r²SCAN predicts that As3 C1 Sc8 Se3 (No. 166) has a mean net atomic charge of Sc from Bader analysis of 1.60 e, a mean net atomic charge of C from Bader analysis of -2.37 e, a mean net atomic charge of As from Bader analysis of -1.92 e and a mean net atomic charge of Se from Bader analysis of -1.56 e.

r²SCAN gives Sr3Ni2Cu2As4 (P-3m1) a Sr 4d projected DOS at the Fermi level (states/eV per Sr atom) of 0.23, a Ni 3d projected DOS at the Fermi level (states/eV per Ni atom) of 0.70, a Cu 3d projected DOS at the Fermi level (states/eV per Cu atom) of 0.11, an As 4s projected DOS at the Fermi level (states/eV per As atom) of 0.016 and an As 4p projected DOS at the Fermi level (states/eV per As atom) of 0.35.

HSE predicts that Bi1 O12 Pa3 Tl4 (No. 229) has a calculated fundamental gap including spin–orbit effects of 1.77 eV.

r²SCAN gives Ge2 Rh1 Y2 (No. 12) a R(450 nm) of 43 %, a R(550 nm) of 42 %, a R(633 nm) of 46 % and a R(650 nm) of 47 %.

r²SCAN predicts that Sc1 Zn6 Zr1 (No. 187) has a size of the Zr NMR quadrupolar coupling C_Q of 22.7 MHz and a highest NQR transition frequency for Zr of 6.81 MHz.

r²SCAN gives Sr3Rh7P2 (R-3m) an ε″ (interband, 0.5 eV) of 73, an ε″ (interband, 0.75 eV) of 52, an ε″ (interband, 1 eV) of 31, an ε″ (interband, 1.25 eV) of 28, an ε″ (interband, 1.5 eV) of 23 and an ε″ (interband, 2 eV) of 14.

r²SCAN predicts that Au2 S1 Y6 (No. 14) has an Y 4d projected DOS at the Fermi level (states/eV per Y atom) of 0.88, an Au 5d projected DOS at the Fermi level (states/eV per Au atom) of 0.061 and a S 3p projected DOS at the Fermi level (states/eV per S atom) of 0.036.

r²SCAN gives Ca3CrN3 (Cmcm) a shear modulus μ of 55.4 GPa, a Young's modulus of 139 GPa, a Poisson coefficient of 0.25, a calculated density of 3.30 g/cc, an inverse volume compressibility of 93.4 GPa and a universal anisotropy of 0.08.

r2SCAN+rVV10 gives La6SbS5 (C2/m) an elastic stiffness C44 of 64.6 GPa, an elastic stiffness C55 of 65.0 GPa, an elastic stiffness C66 of 44.6 GPa, an elastic stiffness C15 of -28.7 GPa, an elastic stiffness C25 of 28.2 GPa and an elastic stiffness C35 of 0.2 GPa.

HSE predicts that Co4 K1 O12 P3 (No. 58) has a calculated band-gap energy of 4.33 eV.

r²SCAN gives La3PdPt2Sn3 (P-62m) a plasma energy of 2.37 eV, a root mean square (RMS) electron velocity on the Fermi surface of 3.85 ×10⁵ m/s, a ρ_0 × λ of 36.1 ×10⁻¹⁶ Ω m², a lowest Drude plasma frequency of 1.99 eV, an ω_p,max of 2.97 eV and a product of resistivity and electron mean free path along the most favourable axis of 22.8 ×10⁻¹⁶ Ω m².

r²SCAN gives Ir4 Sc3 Zr1 (No. 166) a density of states at the Fermi level with spin-orbit coupling of 0.50 per eV per atom and a spin-orbit-corrected cohesive energy E_coh of 6.44 eV/atom.

r²SCAN gives Ba3In2 (C2/c) an elastic stiffness C11 of 34.0 GPa, an elastic stiffness C12 of 13.2 GPa, an elastic stiffness C13 of 15.4 GPa, an elastic stiffness C22 of 32.4 GPa, an elastic stiffness C23 of 16.1 GPa and an elastic stiffness C33 of 36.3 GPa.

r2SCAN shifted to the HSE06 gap predicts that Ba1 Ir1 O6 Ru1 (No. 149) has a real part of the refractive index at 589 nm with the electric field perpendicular to c of 4.91 and a refractive index for 589 nm light polarised parallel to the c-axis of 3.04.

r2SCAN with spin–orbit coupling predicts that Cs2NaMoCl6 double perovskite (Fm-3m) has an orbital moment of Mo for c-axis magnetisation of -0.057 Bohr magnetons and a molybdenum orbital moment m_orb for S ∥ a of -0.057 Bohr magnetons.

r2SCAN+rVV10 gives Ag4TeCl2 (Cc) an average volume of silver atoms by Bader partitioning of 20.0 Å3, an average volume of tellurium atoms by Bader partitioning of 31.3 Å3 and an average volume of chlorine atoms by Bader partitioning of 25.4 Å3.

r²SCAN gives Ba2 In3 Pd4 Sn1 (No. 115) a R(450 nm) of 40 %, a R(550 nm) of 69 %, a R(633 nm) of 72 % and a R(650 nm) of 72 %.

r2SCAN+rVV10 gives Ca3 Se1 Te2 (No. 71) a mean net atomic charge of Ca from Bader analysis of 1.48 e, a mean net atomic charge of Te from Bader analysis of -1.46 e and a mean net atomic charge of Se from Bader analysis of -1.52 e.

r2SCAN+rVV10 gives C14H4N4F6 (No. 2) a compression modulus of 14 GPa.

r2SCAN+rVV10 predicts that Rb1 Se4 Y1 (No. 125) has a principal EFG component V_zz at the Se site of 54.7 ×10²¹ V/m² and an asymmetry parameter of the electric field gradient at Se of 0.10.

r2SCAN+rVV10 gives Pd1 Pr1 Sb2 (No. 129) a 5d orbital population per Pr atom (occupied states) of 2.3, a centroid of the occupied Pr 5d PDOS (E_F = 0) of -2.48 eV, a 4d orbital population per Pd atom (occupied states) of 9.4, a centroid of the occupied Pd 4d PDOS (E_F = 0) of -3.24 eV, a 5s orbital population per Sb atom (occupied states) of 1.6 and a centroid of the occupied Sb 5s PDOS (E_F = 0) of -9.48 eV.

r²SCAN predicts that LiLaMg11 (C2/m) has a nearest-neighbour bond length d(Li–Mg) of 2.89 Å, a shortest Mg–Mg distance of 2.89 Å and a nearest-neighbour bond length d(La–Mg) of 3.64 Å.

r²SCAN predicts that O8 P1 V1 Y2 (No. 119) has an energy offset between the first and second valence bands of 0.11 eV.

r²SCAN gives F12 Mg3 Pa1 Rb2 (No. 166) a magnetic moment on the protactinium atom of 0.83 Bohr magnetons.

r2SCAN+rVV10 gives Au1 Cl6 Cu1 Rb1 (No. 1) an electron effective mass along an axis tilted 20 degrees from [111] of 8.6 m_e, an electron effective mass along an axis tilted 24 degrees from [1−1−1] of 11 m_e and an electron effective mass along an axis tilted 5 degrees from [01−1] of 47 m_e.

r²SCAN predicts that Ga3 Ge2 Sc3 Zn1 (No. 189) has a plasma energy of 3.00 eV, a root mean square (RMS) electron velocity on the Fermi surface of 3.96 ×10⁵ m/s, a ρ_0 × λ of 23.2 ×10⁻¹⁶ Ω m², a lowest Drude plasma frequency of 2.83 eV, an ω_p,max of 3.09 eV and a product of resistivity and electron mean free path along the most favourable axis of 22.1 ×10⁻¹⁶ Ω m².

r²SCAN predicts that Gd1 O1 Si1 (No. 166) has a m_h* (ab plane) of 3.2 m_e and a m_h* (∥ c) of 0.45 m_e.

r²SCAN predicts that W7Mn (R-3m) has a volume of 15.6 Å³/atom.

r²SCAN gives Cr4 O13 Rb2 (No. 14) an electron effective mass along b of 14 m_e and an electron effective mass along the c axis of 14 m_e.

r²SCAN predicts that F6 Pb1 Pt1 (No. 166) has a 6s orbital population per Pb atom (occupied states) of 1.9, a mean energy of the filled lead 6s states measured from the valence band edge of -5.19 eV, a 6p orbital population per Pb atom (occupied states) of 0.6, a mean energy of the filled lead 6p states measured from the valence band edge of -4.07 eV, a 5d orbital population per Pt atom (occupied states) of 7.4 and a mean energy of the filled platinum 5d states measured from the valence band edge of -3.29 eV.

r²SCAN gives Ag5 Al2 (No. 71) a formation energy of -0.01 eV/atom.

r2SCAN+U gives VPO4·H2O (No. 15) a Curie temperature T_C of 8.1 K, a mean-field estimate of the ordering temperature of 11 K, a Curie–Weiss θ of 11 K, a magnon bandwidth W of 5.8 meV, a spin-wave stiffness of 10 meV Å² and an A_exch of 0.10 pJ/m.